r2SCAN+rVV10 predicts that the (110) surface of In3PTe3 (Pmn21) has a surface energy of 0.49 J/m².

r2SCAN gives the (110) surface of In8Sb7As (F-43m) a surface energy of 0.45 J/m².

r2SCAN+rVV10 gives the (111) face of Pt4Si (P4/nmm) a surface energy of 2.10 J/m².

r2SCAN+rVV10 gives the (20-1) surface of Cs4P2Se9 (C2/c) a surface energy of 0.29 J/m².